TaSeS in R3m, R3m order with 40% unlike pairs | r2SCAN+D3(BJ) | lattice constant a 3.385 Å | lattice constant c 75.02 Å | density 7.816 g/cm³ | mean distance to the nearest neighbour 2.508 Å